Calculated properties

Q: What does r²SCAN ΔSCF on r²SCAN+rVV10 geometries give for a surface Zn atom (bonded to 3 O, and to Cl of the adsorbate; 1.7 Å below the adsorbate-free surface's top heavy atom) beside reacted SiH2Cl2 (split into ClH2Si (on O and Zn) and Cl (on Ga)) on bare amorphous InGaZnO4 substrate (θ = 0.86 nm⁻²) (remark: its lab check passed, but had no case like this; one small patch, and a learned potential made the glass; its calibration, in a metal, may not carry over; other products may be lower)?
A: The core-level Zn 2p3/2 binding energy (from the vacuum level of the adsorbate-free surface, calibrated to one measured line) is 1027.67 eV.